V_O near the SiO$_2$/4H-SiC(11-20) interface, 0.6 Å from interface 1 in a-SiO$_2$, coordinated by 2 Si / TASK (remark: one site in one model; shallow levels aren't counted) / equilibrium defect charge for any Fermi-level position in the band gap of 4H-SiC 0.00 e